First-principles data

Au–ZnS–GaP(110) heterostructure with 3 atomic planes of ZnS | PBEsol line-up and work functions (HSE06 valence edge cancels) | slope parameter S: 0.30
In4Ni2Tm3 (P-6) | r²SCAN | V/N: 20.9 A^3/atom
TaHgF7 (Cmcm) | r²SCAN | ΔEf: -2.86 eV atom⁻¹
Na4Li2SnO5 (I4mm) | r²SCAN+rVV10 | net magnetization: 0.00 Bohr magnetons per atom
C-doped GaP (8×10¹⁶ cm⁻³) under +0.6% strain | VASP (PBEsol) | dopant binding energy EB: 43.7 meV | root-mean-square radius √⟨r²⟩: 2.55 nm | T_freeze-out: 157 K
PdCaF4 (I4/mcm) | HSE06 | computed band gap Eg: 3.43 eV
PdYbSb (F-43m) | r²SCAN+rVV10 | density: 9.55 g/cm3 | ΔE vs. competing phases: 41 meV atom⁻¹ | cohesive energy per atom: 4.21 eV atom⁻¹ | density of states at the Fermi energy: 2.04 per eV per atom
Sc4Ra5O11 (Cc) | HSE06 | computed band gap Eg: 3.24 eV